Simulation summary

Formula & Symmetry & System & Method & Result \\
\hline
tetragonal AgAsCuO$_{4}$ & I-4, no. 82 & - & SCAN0 & calculated band-gap energy 3.75 eV \\
rhombohedral F$_{6}$NiSn & R-3, no. 148 & -2% uniaxial strain along [0001] & PBEsol & net magnetic moment μ 0.25 Bohr magnetons per atom \\
hexagonal AgBiSr & P-6m2, no. 187 & - & LDA & density of states N(E) averaged over approximately E$_{F}$ ± 0.2 eV 0.241 states/eV per atom; average v$_{F}$ 3.968 10⁵ m/s \\
tetragonal Cu$_{6}$NiPt & P4/mmm, no. 123 & - & EAM (force field) & compression modulus 147 GPa \\